{"formula": "Ca2SnSe3", "sg": "Immm, orthorhombic", "case": "119Sn nuclear gamma resonance (NGR) spectrum", "xc": "r²SCAN+rVV10", "Sn isomer shift δ (vs. CaSnO3 or SnO2) [mm/s]": 3.92, "Sn quadrupole splitting [mm/s]": 0.45, "principal EFG component V_zz at the Sn site [×10²¹ V/m²]": -5.47, "quadrupole asymmetry parameter for tin": 0.11}
{"formula": "La3SnO", "sg": "Cmmm, orthorhombic", "case": "119Sn nuclear gamma resonance (NGR) spectrum", "xc": "r²SCAN+rVV10", "Sn isomer shift δ (vs. CaSnO3 or SnO2) [mm/s]": 1.82, "Sn quadrupole splitting [mm/s]": -0.66, "principal EFG component V_zz at the Sn site [×10²¹ V/m²]": 7.73, "quadrupole asymmetry parameter for tin": 0.43}